Simulation summary

Task: estimate the learned potential, on a structure that it relaxed and DFT didn't result for the LaHfTa5Mo3(001) surface in P4/nmm.
Answer: MLIP adsorption energy of Cl (MLIP-relaxed structure, no DFT relaxation) -2.73 eV, OH adsorption energy from a machine learning potential (structure relaxed with that potential, not DFT) -1.8 eV and MLIP adsorption energy of Cl relative to that of OH (MLIP-relaxed structure, no DFT relaxation) -0.94 eV